Simulation summary

formula, case, method, remark, result
(0001)-oriented crystalline SiO2 (α-quartz) with 9.7 geminal surface hydroxyls per nm², "surface O atom (bonded to H, and to F of the adsorbate; donating an H bond to O; 1.6 Å above the adsorbate-free surface's top heavy atom) beside reacted F2 (split into FHO (with OH from the slab, with no bond to the surface) and F (on Si)), adsorbed at a surface density of 0.70 × 10¹⁴ per cm²", PBEsol ΔSCF on r2SCAN+rVV10 geometries, "its lab check passed, but had no case like this; other products may be lower; less sure, as electrons probably drifted into a level that the hole pulls down", binding energy Eb of the oxygen 1s level with respect to the vacuum level of the surface without adsorbates (calibrated to one measured line) 540.11 eV; O 1s core-level shift with respect to the substrate line 2.13 eV
amorphous HfO2 surface with OH at an areal density of 6.7 nm⁻², "surface O atom (bonded to H and Hf, and to Mo of the adsorbate; 0.1 Å below the adsorbate-free surface's top heavy atom) beside intact adsorbed MoO2Cl2, adsorbed at a surface density of 0.84 × 10¹⁴ per cm²", PBEsol ΔSCF on r2SCAN+rVV10 geometries, "its lab check passed, but had no case like this; one small patch, and a learned potential made the glass", binding energy Eb of the oxygen 1s level with respect to the vacuum level of the surface without adsorbates (calibrated to one measured line) 536.16 eV; O 1s core-level shift with respect to the substrate line 1.65 eV
"fluorinated α-Al2O3(1-102), with 8.2 terminal F and 8.2 bridging F per nm²", -, HSE06 ΔSCF on r2SCAN+rVV10 geometries, "its lab check passed, but had no case like this; the surface is metastable, as it has a lower form", "O 1s core-level binding energy of an interior atom about 6 Å below the surface (relative to vacuum, calibrated against one experimental peak) 541.21 eV"
"Ru(0001), with a full layer of H in fcc hollows", "O atom (in C3H7O; bonded to C, and to 3 Ru of the surface) of reacted acetone (turned into C3H7O (with H from the slab, on Ru)), coverage 0.99 per nm²", PBEsol ΔSCF on r2SCAN+rVV10 geometries, other products may be lower, O 1s core-level binding energy relative to EF (calibrated against one experimental peak) 531.45 eV